Within r2SCAN, CaGe2S2 (P-3m1) is found to have a magnetic moment per atom of 0.0 μB/atom.